DFT results

Calculations on an O atom (bonded to 1 In, 1 Ga and 1 Zn; to 1 In, 1 Ga and 2 Zn without the defect; 2.76 Å from the defect) at an O vacancy (charge 0; the missing O was bonded to 3 In and 1 Ga; nearest metals In at 1.5 Å, In at 2.1 Å, In at 2.4 Å, Ga at 2.8 Å and In at 3.7 Å) in amorphous InGaZnO4 quenched at 270 K/ps with HSE06 on r2SCAN geometries (remark: such values missed their lab check; a learned potential made the glass; the sign means little, as η is near 1) yield a ¹⁷O quadrupole coupling constant (C_Q) of 3.22 MHz.

Calculations on an O atom (bonded to 3 In and 1 Ga; 3.37 Å from the defect) at interstitial H (charge -1; as a hydroxyl; nearest metals In at 2.4 Å, Zn at 2.6 Å, In at 2.8 Å, In at 2.8 Å and In at 3.1 Å) in amorphous InGaZnO_x (In/Ga/Zn molar ratio 4/1/1) with LAK on r2SCAN geometries (remark: such values missed their lab check; a learned potential made the glass; metals trap two of the electrons, and in HSE06 such forms are almost never as stable as charge +1; includes a lasting rearrangement of the glass) yield a ¹⁷O quadrupole coupling constant (C_Q) of 1.77 MHz.

With HSE06 on r2SCAN geometries, we obtain for an O atom (neighbours Ga at 1.87 Å (which has 4 O), Ga at 1.88 Å (4 O), Ga at 1.92 Å (4 O); 3.11 Å from the defect) at an O vacancy holding one H (charge +1; as H on metal; the missing O was bonded to 3 Ga; nearest metals Ga at 1.9 Å, Ga at 2.2 Å, Ga at 2.3 Å, Ga at 3.3 Å and Ga at 3.7 Å) in amorphous Ga2O3 (a-Ga2O3) (remark: such values missed their lab check; a learned potential made the glass) a ¹⁷O quadrupole coupling constant (C_Q) of 5.34 MHz and an EFG tensor asymmetry of 0.48.

With HSE06 on r2SCAN geometries, we obtain for an O atom (bonded to 2 In and 1 Ga; 3.82 Å from the defect) at interstitial H (charge -1; as a hydroxyl; nearest metals In at 2.6 Å, In at 2.7 Å, Ga at 2.9 Å, Ga at 3.0 Å and Ga at 3.2 Å) in non-crystalline In-Ga oxide of metal composition In:Ga = 1:2 (remark: such values missed their lab check; a learned potential made the glass; metals trap two of the electrons, and in HSE06 such forms are almost never as stable as charge +1; includes a lasting rearrangement of the glass) a ¹⁷O quadrupole coupling constant (C_Q) of 5.20 MHz.

With DFT-r2SCAN, we obtain for an O atom (bonded to 1 In, 1 Ga and 2 Zn at 1.96 to 2.17 Å) in amorphous InGaZnO_x (In/Ga/Zn molar ratio 1/2/1) (defect-free quenched configuration #2) (remark: such values missed their lab check; a learned potential made the glass) a ¹⁷O quadrupole coupling constant (C_Q) of 3.67 MHz and an EFG tensor asymmetry of 0.18.

With DFT-r2SCAN, we obtain for an O atom (bonded to 2 In, 1 Ga and 1 Zn at 1.86 to 2.38 Å) in amorphous InGaZnO_x (In/Ga/Zn molar ratio 2/1/2) (defect-free quenched configuration #1) (remark: such values missed their lab check; a learned potential made the glass; the sign means little, as η is near 1) a ¹⁷O quadrupole coupling constant (C_Q) of 2.40 MHz and an EFG tensor asymmetry of 0.95.

Calculations on an O atom (bonded to 1 In and 3 Zn at 1.91 to 2.34 Å) in non-crystalline In-Zn oxide of metal composition In:Zn = 1:1 (defect-free quenched configuration #1) with DFT-r2SCAN (remark: such values missed their lab check; a learned potential made the glass) yield a ¹⁷O quadrupole coupling constant (C_Q) of 3.23 MHz and an EFG tensor asymmetry of 0.35.

Calculations on an O atom (bonded to 3 In and 1 Ga; 2.84 Å from the defect) at interstitial H (charge +1; as a hydroxyl; nearest metals In at 2.6 Å, In at 2.6 Å, Ga at 2.7 Å, In at 3.1 Å and Zn at 3.2 Å) in amorphous InGaZnO_x (In/Ga/Zn molar ratio 10/1/1) with LAK on r2SCAN geometries (remark: such values missed their lab check; a learned potential made the glass) yield a ¹⁷O quadrupole coupling constant (C_Q) of -2.08 MHz.

Calculations on an O atom (bonded to 2 In and 1 Ga; 3.13 Å from the defect) at an O vacancy (charge 0; the missing O was bonded to 1 In, 1 Ga and 1 Zn; nearest metals Ga at 1.5 Å, In at 1.7 Å, Zn at 2.0 Å, Ga at 3.1 Å and Zn at 3.5 Å) in amorphous InGaZnO_x (In/Ga/Zn molar ratio 2/1/1) with LAK on r2SCAN geometries (remark: such values missed their lab check; a learned potential made the glass) yield a ¹⁷O quadrupole coupling constant (C_Q) of 4.23 MHz.

Calculations on an O atom (bonded to 1 In and 3 Zn; 3.02 Å from the defect) at an O vacancy holding two H (charge +2; as one H on metal and a hydroxyl; the missing O was bonded to 2 In and 2 Zn; nearest metals Zn at 1.8 Å, Zn at 2.3 Å, In at 2.5 Å, In at 2.6 Å and Zn at 2.8 Å) in non-crystalline In-Zn oxide of metal composition In:Zn = 1:3 with LAK on r2SCAN geometries (remark: such values missed their lab check; a learned potential made the glass) yield a ¹⁷O quadrupole coupling constant (C_Q) of 2.67 MHz.

Calculations on an O atom (bonded to 1 Ga and 2 Zn; to 1 Ga and 3 Zn without the defect; 3.29 Å from the defect) at interstitial H (charge -1; as H on metal; nearest metals In at 1.8 Å, Ga at 2.4 Å, Zn at 2.6 Å, Zn at 2.7 Å and Ga at 3.3 Å) in amorphous InGaZnO_x (In/Ga/Zn molar ratio 1/1/4) with HSE06 on r2SCAN geometries (remark: such values missed their lab check; a learned potential made the glass; usually not the lowest form at this charge) yield a ¹⁷O quadrupole coupling constant (C_Q) of 2.97 MHz.

Calculations on an O atom (bonded to 2 In, 1 Ga and 1 Zn at 1.85 to 2.27 Å) in amorphous In-Ga-Zn oxide (In:Ga:Zn = 3:1:2) (defect-free, quenched sample 1) with DFT-r2SCAN (remark: such values missed their lab check; a learned potential made the glass) yield a ¹⁷O quadrupole coupling constant (C_Q) of 3.12 MHz and an EFG tensor asymmetry of 0.83.